{"compound": "sodium tetraselenophosphate (100) surface", "space_group": "P4̄2₁c", "system": "7.4 Å film", "method": "PBE", "electron affinity [eV]": 3.66}
{"compound": "ClINaRb (110) surface", "space_group": "P4mm", "system": "12.9 Å film", "method": "PBE", "electron affinity [eV]": 1.87}
{"compound": "LiBeBO3", "space_group": "P-1", "system": "(010) surface, 11.9 Å film", "method": "HSE06@PBE", "electron affinity [eV]": 1.16}
{"compound": "chalcopyrite copper indium diselenide (110) surface", "space_group": "I4̄2d", "system": "6.2 Å film", "method": "PBE", "electron affinity [eV]": 4.35, "experiment": "CuInSe2 (I-42d): electron affinity = 4.58 eV"}
{"compound": "ordered Ge₀.₅Si₀.₅O₂ (001) surface", "space_group": "C2", "system": "6.3 Å film", "method": "PBE+D3(BJ)", "electron affinity [eV]": 5.20}
{"compound": "monoclinic Ga2S3", "space_group": "Cc", "system": "(010) surface, 13.1 Å film", "method": "PBE", "electron affinity [eV]": 4.44}
{"compound": "CuPt-ordered Ga₀.₅Al₀.₅As (112̄0) surface", "space_group": "R3m", "system": "4.0 Å film", "method": "r2SCAN+rVV10", "electron affinity [eV]": 3.65}
{"compound": "antimony triselenide", "system": "two-dimensional structure", "method": "PBEsol", "electron affinity [eV]": 4.45}
{"compound": "AlAsBN (112̄0) surface", "space_group": "R3m", "system": "6.5 Å film", "method": "LDA", "electron affinity [eV]": 3.98}
{"compound": "ordered HgSe₀.₅Te₀.₅ (112̄0) surface", "space_group": "P3m1", "system": "9.1 Å film", "method": "revPBE", "electron affinity [eV]": 4.42}
{"compound": "AsCd₂Cl (112̄0) surface", "space_group": "P3m1", "system": "6.6 Å film", "method": "WC", "electron affinity [eV]": 4.31}
{"compound": "indium gallium phosphide (In₂GaP₃)", "space_group": "I4̄m2", "system": "(100) facet, 6.1 Å film", "method": "HSE06@PBE", "electron affinity [eV]": 4.56}
{"compound": "orthorhombic tridymite (silica)", "space_group": "C222₁", "system": "(110) facet, 4.4 Å film", "method": "PBE", "electron affinity [eV]": 2.94, "experiment": "SiO2 (amorphous): electron affinity = 0.9 eV (300 K, approximate)"}
{"compound": "β-magnesium silicide (110) surface", "system": "9.0 Å film", "method": "HSE06", "electron affinity [eV]": 3.12}
{"compound": "gallium aluminum oxide (GaAlO₃)", "space_group": "Cc", "system": "(010) facet, 11.2 Å film", "method": "r2SCAN+rVV10", "electron affinity [eV]": 3.76}
{"compound": "PbGeCSi", "space_group": "P3m1", "system": "(11-20) surface, 7.6 Å film", "method": "LDA", "electron affinity [eV]": 4.66}
{"compound": "ordered Sn₀.₅Ge₀.₅O₂ (010) surface", "space_group": "Pmn2₁", "system": "9.3 Å film", "method": "HSE06@PBE", "electron affinity [eV]": 6.48}
{"compound": "ordered Sn₀.₅Ge₀.₅S (010) surface", "space_group": "Cm", "system": "3.9 Å film", "method": "HSE06@PBE", "electron affinity [eV]": 3.56}
{"compound": "CMgSSn (112̄0) surface", "space_group": "R3m", "system": "5.7 Å film", "method": "r²SCAN", "electron affinity [eV]": 3.30}
{"compound": "wurtzite aluminum arsenide (101̄0) surface", "system": "17.4 Å film", "method": "PBE", "electron affinity [eV]": 3.75, "experiment": "AlAs (F-43m): electron affinity = 3.5 eV (300 K)"}
{"compound": "Al5PAs4", "space_group": "I-4", "system": "(100) surface, 13.4 Å film", "method": "HSE06@PBE", "electron affinity [eV]": 4.22}
{"compound": "InS", "system": "P substituting for S in a sheet, 25% P", "method": "LAK", "remark": "doubtful", "electron affinity [eV]": 5.94}
{"compound": "BrI₅MgSn", "system": "two-dimensional structure", "method": "PBE", "remark": "doubtful", "electron affinity [eV]": 5.38}
{"compound": "MoSeTe", "system": "two-dimensional structure", "method": "HSE06", "remark": "doubtful", "electron affinity [eV]": 4.00}